Calculated properties

IrLi₄O₄ (No. 87) | r²SCAN | magnetic moment per atom: 0.0 Bohr magnetons per atom
Cu₂Li₄Pd₃ (No. 2) | r²SCAN | magnetic moment per atom: 0.0 Bohr magnetons per atom
orthorhombic Cr2Mo3O12 (Pbcn) | r²SCAN+U | magnetic moment per atom: 0.0 Bohr magnetons per atom
Ag₃Hf (No. 123) | r²SCAN+D4 | magnetic moment per atom: 0.0 Bohr magnetons per atom
As₂BaCu₂ (No. 139) | r²SCAN+rVV10 | magnetic moment per atom: 0.0 Bohr magnetons per atom
O₄Pb₂Pt (No. 135) | HSE | magnetic moment per atom: 0.0 Bohr magnetons per atom
Mo₅Nb (No. 65) | r²SCAN | magnetic moment per atom: 0.0 Bohr magnetons per atom
Ga₂Ir (No. 70) | r²SCAN+rVV10 | magnetic moment per atom: 0.0 Bohr magnetons per atom
La₃Sb₂Te (No. 71) | GGA-PBEsol | magnetic moment per atom: 0.0 Bohr magnetons per atom
Al₁₃Fe₂ (No. 2) | r²SCAN | magnetic moment per atom: 0.0 Bohr magnetons per atom
CsTaSBr4 (C2) | r²SCAN | magnetic moment per atom: 0.0 Bohr magnetons per atom
alpha-Ni₂O₇P₂ | r²SCAN+U (remark: the magnetic order is undecided) | magnetic moment per atom: 0.1 Bohr magnetons per atom
ordered MgTe₀.₇₅S₀.₂₅ (No. 25) | r²SCAN | magnetic moment per atom: 0.0 Bohr magnetons per atom
CuLaSi₃Sr (No. 69) | r²SCAN | magnetic moment per atom: 0.0 Bohr magnetons per atom
Ba2Ag5Hg (Cmcm) | r²SCAN+rVV10 | magnetic moment per atom: 0.0 Bohr magnetons per atom
HfN₂Sr (No. 129) | r²SCAN+rVV10 | magnetic moment per atom: 0.0 Bohr magnetons per atom
Ge₂MgNiO₆ (No. 15) | r²SCAN+U | magnetic moment per atom: 0.0 Bohr magnetons per atom
LiBS3 (P21/c) | r²SCAN+rVV10 | magnetic moment per atom: 0.0 Bohr magnetons per atom
EuGd₂Te₄ (No. 62) | r²SCAN (remark: the magnetic order is undecided) | magnetic moment per atom: 0.0 Bohr magnetons per atom
Cu₄InMg (No. 216) | r²SCAN | magnetic moment per atom: 0.0 Bohr magnetons per atom
Tl3AsSe4 (Pnma) | HSEsol | magnetic moment per atom: 0.0 Bohr magnetons per atom
BiO₆ScTe (No. 163) | r²SCAN | magnetic moment per atom: 0.0 Bohr magnetons per atom
NaBiTe2 (R-3m) | r²SCAN | magnetic moment per atom: 0.0 Bohr magnetons per atom
KYP4O12 (C2/c) | r²SCAN+rVV10 | magnetic moment per atom: 0.0 Bohr magnetons per atom